HSE06+D3 gives a 2D sheet of monoclinic Sb6S4Te5 [C2/m] (number of layers: 1) a cleavage energy of 0.23 J/m2.
optB86b-vdW predicts that a 2D sheet of monoclinic TaSnPtS6 [Cm] (2 layers thick) has a density of states within about 0.2 eV of the Fermi level of 0.406 states/eV per atom.
HSE06+D3 predicts that a sheet of ScAgP2Se6 [P-31c] (2 layers) has a calculated band gap of 2.66 eV.
HSE06 hybrid DFT gives the point defect Sb_{As}^{0} (site 1 of 4) in monoclinic Al7As4Sb3 [Cm] (supercell of 28 atoms) a mean outward shift of the defect site's first shell of neighbours of 0.140 Å and a largest shift of a host atom of 0.176 Å.
HSE06 hybrid DFT predicts that the (11-20) surface of hexagonal PdSn [P63/mmc] (4.1 Å thick) (remark: doubtful) has a density of states within about 0.2 eV of the Fermi level of 0.511 states/eV per atom.
PET-MAD-S 1.6 (machine-learned potential) gives monoclinic Sr3Zn3CdIn2Ga6 [C2] an energy of formation of -0.44 eV/atom.
DFT (PBEsol) predicts that cubic gadolinium zirconate [Fd-3m] has a largest spin moment on one atom of 6.856 μB.
r²SCAN+rVV10 gives orthorhombic Hf3SiO8 [Immm] (remark: doubtful: it includes the strain energy of another functional's geometry) an energy of formation of -3.59 eV/atom.
HSEsol+SOC predicts that a (001) film of Ba3Pd3Cu (about 15 Å thick (on the ordered crystal's own axes), with Rh for the outermost Pd) has a work function of 2.61 eV.
EAM (force field) predicts that the (110) surface of cubic CoAgAl2 [Fm-3m] (6.4 Å thick) has a surface energy of 1.03 J/m2.
r2SCAN meta-GGA predicts that monoclinic Ta3WCu4Al4 [Cm] has a lattice constant a of 8.461 Å, a lattice constant b of 5.001 Å, a lattice constant c of 7.989 Å and a β of the conventional cell of 90.01 °.
r2SCAN meta-GGA gives the (010) surface of monoclinic molybdenum diarsenide [C2/m] (6.6 Å thick) a work function of 4.64 eV.
MS-B86bl predicts that rhombohedral Li2SrAg2P2 [R-3m] has a density of states within about 0.4 eV of the Fermi level of 0.099 states/eV per atom.
HSE06+D3(BJ) gives the point defect P_{S} (site 1 of 2) in rhombohedral TaS2H [R3m] (substitution level 1/14) (remark: doubtful: it includes the strain energy of another functional's geometry) a substitution energy of 2.71 eV.
HSEsol gives chalcopyrite silver aluminum sulfide a calculated widest gap near the Fermi level of 3.039 eV and a calculated gap between filled and empty levels of 3.039 eV. In the lab, it shows a band gap of 3.13 eV (chalcopyrite).
HSE12 predicts that the (001) surface of Pt5Ag6 [C2/m] (13.3 Å film) has a calculated band gap of 0.00 eV.